r2SCAN+rVV10 with HSE06 band edges predicts that LaRu2(100)/LiF(100) (remark: this method failed a lab check: a barrier's change between two metals on one substrate) has an electron barrier of 5.03 eV and a hole barrier of 6.82 eV. r2SCAN+rVV10 with HSE06 band edges predicts that Pt(111)/ZnTe(111)A, lattice match 4 (remark: this method failed a lab check: a barrier's change between two metals on one substrate) has an electron barrier of 1.61 eV and a hole barrier of 0.420 eV.